According to HSE06 hybrid DFT, CrPt$_2$Al$_4$ (R-3m, #166) has a net magnetization of 0.00 μB per atom.
At the r2SCAN meta-GGA level, Fe$_5$CoRh$_2$ (I4/mmm, #139) shows a net magnetization of 2.33 μB per atom.
At the LDA+U level, MnBiO$_4$ (I4$_1$/amd, #141) (++−− spin pattern) shows a net magnetization of 0.00 μB per atom.
At the MS-B86bl level, Mn3Pt (P-4m2) shows a net magnetization of 0.00 μB per atom.
According to OFR2, CrV$_2$NbN$_4$ (R3m, #160) (remark: doubtful) has a net magnetization of 0.29 μB per atom.
According to r2SCAN meta-GGA, VMnFeMg (P-43m) (remark: doubtful) has a net magnetization of 1.03 μB per atom.
At the HSE12 level, Cs$_2$FeBrF$_6$ (I4/mmm, #139) (under uniaxial strain of -1.2% in the [110] direction) shows a net magnetization of 0.50 μB per atom.
At the r2SCAN meta-GGA level, Ag$_2$MnCl$_4$ (I-4, #82) shows a net magnetization of 0.71 μB per atom.
According to mBEEF, BaMn$_2$NP (Cmcm, #63) (10 GPa) (remark: not the ground state; doubtful: the result may owe much to the strain of another method's geometry) has a net magnetization of 0.83 μB per atom.
At the DFT (PBEsol) level, TaNbMn2Ni4 (P4/mmm) (+1% uniaxial strain along [001], other dimensions held) shows a net magnetization of 0.58 μB per atom.
According to optB88-vdW+SOC, PuOs2 (Fd-3m) has a net magnetization of 1.26 μB per atom.
According to TPSS, CrMnPd$_6$ (P4/mmm, #123) has a net magnetization of 0.89 μB per atom.
At the r2SCAN meta-GGA level, TiAlCu$_3$ (R3m, #160) (R3m atomic arrangement with 57% mixed pairs) shows a net magnetization of 0.10 μB per atom.
According to HSEsol, HfTaNb$_2$Ni$_4$Si$_8$ (I4mm, #107) (ferromagnetic (101) planes stacked antiferromagnetically) has a net magnetization of 0.06 μB per atom.
At the HSE06 hybrid DFT level, manganese sulfide (MnS) (P4$_2$/mnm, #136) shows a net magnetization of 0.00 μB per atom.
At the vdW-DF-C09 level, MnRu$_4$Pb$_3$ (I4/mmm, #139) shows a net magnetization of 0.00 μB per atom.